Calculated properties

When Ta₂InLuO₈ (space group P2, no. 3) is calculated with HSE06 (remark: doubtful: it includes the strain energy of another functional's geometry), the ΔE_mix vs. P2/c InTaO₄ and P2/c LuTaO₄ is 5.163 meV/atom.